| formula | symmetry | theory | result | observed |
|---|---|---|---|---|
| In3SbS2 | Pmn21 | r2SCAN+rVV10 | EFG tensor eigenvalue Vzz for Sb 13.0 ×10²¹ V/m²; (Vxx − Vyy)/Vzz at the Sb site 0.00; magnitude of the Sb quadrupole coupling constant 171 MHz; highest nuclear quadrupole resonance frequency of antimony 51.3 MHz | - |
| C₈H₂₂I₄N₂Pb | P2₁/c | r2SCAN+rVV10 | effective electron mass in the b direction 0.30 mₑ; c-axis electron effective mass 0.32 mₑ | - |
| ordered Cs₀.₅Rb₀.₅MnBr₃ | C2/c | r2SCAN+U+rVV10 | ΘCW -46 K | - |
| CaZn3 | R-3m | r²SCAN | D(EF) 0.39 per eV per atom | - |
| CaGeO₃ | I4₁/a | r²SCAN | B/G 1.92; speed of sound (longitudinal) 7.04 km s⁻¹; S-wave velocity VS 3.90 km s⁻¹; average elastic wave velocity vm 4.35 km s⁻¹; Debye temperature TD 564 K; κ_min 1.6 W m⁻¹ K⁻¹ | longitudinal speed of sound = 6.97 km/s (garnet (tetragonal)), transverse speed of sound = 3.91 km/s (garnet (tetragonal)) |
| C₁₀H₁₁BrO | P2₁ | r2SCAN+rVV10 | EFG tensor eigenvalue Vzz for O -17.0 ×10²¹ V/m²; (Vxx − Vyy)/Vzz at the O site 0.89; magnitude of the O quadrupole coupling constant 10.6 MHz; highest nuclear quadrupole resonance frequency of oxygen 2.84 MHz; EFG tensor eigenvalue Vzz for Br 67.8 ×10²¹ V/m²; (Vxx − Vyy)/Vzz at the Br site 0.06 | - |
| La6CO5 | C2/m | r²SCAN | worst-axis resistivity scaling figure of merit ρ0 × λ 15.8 ×10⁻¹⁶ Ω m² | - |
| GeV₄Te₄S₄ | F4̄3m | r²SCAN | elastic constant C11 67.4 GPa; elastic constant C12 26.9 GPa; elastic constant C44 35.9 GPa | - |
| NiGe | P6₃/mmc | r²SCAN | elastic constant C11 201 GPa; elastic constant C12 146 GPa; elastic constant C13 109 GPa; elastic constant C33 269 GPa; elastic constant C44 101 GPa | - |
| TlK₂As | Pbcm | r2SCAN+rVV10 | potassium 3p occupation number per atom 6.0; barycentre of the filled part of the K 3p band referenced to the Fermi energy -14.56 eV; thallium 6s occupation number per atom 1.5; barycentre of the filled part of the Tl 6s band referenced to the Fermi energy -5.60 eV; thallium 6p occupation number per atom 1.9; arsenic 4s occupation number per atom 1.7 | - |
| orthorhombic CuGeO3 | Pmma | r2SCAN+U+rVV10 | mean Cu spin magnetic moment including the spin polarization it induces 1 μ_B | - |
| CsAgBr6 | P-1 | r2SCAN+rVV10 | shortest Br–Br bond length 2.45 angstrom; shortest Ag–Br bond length 2.47 angstrom; shortest Cs–Br bond length 3.54 angstrom | - |